Crystal	Space group	Method	Theoretical bandgap energy [eV]	measured
willemite-II trisilicon tetranitride	-	r2SCAN meta-GGA	4.73	Si3N4 (γ, spinel, Fd-3m): band gap 5.05 eV
Sc2ZrNi2	C2/m	r2SCAN meta-GGA	0.00	-
Ni2IrPd7	P4/mmm	r2SCAN meta-GGA	0.00	-
SrBe2As2	Pnma	HSE06 hybrid DFT	0.94	-